First-principles data

formula; system; method; remark; log₁₀ of the equilibrium fractional surface coverage of the undissociated molecule at 250 °C, reactions excluded
wurtzite CoO(0001) with 5.7 bridging OH per nm² (a model of cobalt's native oxide); bis(ethylcyclopentadienyl)ruthenium adsorbed, 1.40 nm² cell, gas at 10 Pa; transition-state theory on rev-vdW-DF2//r2SCAN+rVV10; "not checked against measurements; this method nearly closes the oxide's gap"; -6.7